Computed values

1. ordered MgGeSb0.5AsP0.5 [No. 5]: mTASK (remark: doubtful) conduction-band effective mass 0.37 m0
2. Zr3SeTe5 [No. 156], neutral H_i, vs. pure elements, 36 atoms/cell: r²SCAN+D3(BJ) formation enthalpy 0.94 eV